First-principles data

According to r2SCAN, Zr$_{5}$Ga (space group P4/mmm) has an avg. Bader vol. (Zr) of 21.7 Å3 and an avg. Bader vol. (Ga) of 22.5 Å3.